Pb3Zn2S3Se2 in Cm
functional: PET-OMat-S (machine-learned potential)
lowest optical phonon at the zone centre (negative if imaginary): 32.63 cm⁻¹

SnAgNi$_{2}$ in Fm$\bar{3}$m, No. 225
functional: LDA
lowest optical phonon at the zone centre (negative if imaginary): 153.2 cm⁻¹